According to LDA, a (110)-oriented film of cobalt disilicide (CoSi2) (t ≈ 8 Å, outermost Si atoms replaced with Ti) has a density of states within about 0.2 eV of the Fermi level of 0.793 states/eV per atom.

At the r2SCAN level, a neutral O vacancy (next to 1 Ga and 2 Ge) in Ga2Al2GeO8 [C2/m] (26-atom cell, from the pure elements) (remark: doubtful: it includes the strain energy of another functional's geometry) shows a formation energy of 4.59 eV.

At the PBE level, Se at the I position (Se_{I}) (4-fold site) in Fe2P-type barium diiodide (dopant: Se, 5.56%) (remark: doubtful) shows a largest spin moment on one atom of 0.278 μB.

At the PW91 level, a (110) slab of zinc-blende SiGe [F-43m] (9.9 Å slab, dangling bonds saturated with H) shows an electron affinity of 3.28 eV.

At the PBEsol level, the neutral O self-interstitial (O_{i}) in PbZr3O4F6 [Fm-3m] (28-atom cell, chemical potentials of the pure elements) shows a formation energy of 3.16 eV.

According to PBEsol, the strontium cadmium oxide Sr5CdO6 [Pmmm] has a lattice constant a of 3.582 Å, a lattice constant b of 5.085 Å and a lattice constant c of 10.68 Å.

At the PBEsol level, a neutral B interstitial (B_{i}) in titanium zirconium nitride TiZrN2 [P4/mmm] (32-atom cell, chemical potentials of the pure elements) shows a formation energy of 4.02 eV.

At the PBEsol level, Sb at the Sn position (Sb_{Sn}) (site 1 of 4) in tin silicide Sn2Si5 [R3m] (1-in-12 replacement) shows a density of states within about 0.4 eV of the Fermi level of 0.168 states/eV per atom.